Computed values

crystal  space group  system  method  result
RhSn<sub>4</sub>  P4/nbm, no. 125  (101) surface, 8.5 Å film  DFT-PBEsol  density of states within about 0.2 eV of the Fermi level 0.477 states/eV per atom
Mn<sub>2</sub>CoGe  P4/mmm, no. 123  -  DFT (LDA)  density of states within about 0.4 eV of the Fermi level 1.113 states/eV per atom; spin polarisation near the Fermi level 1.59 %; largest spin moment on one atom 2.025 μB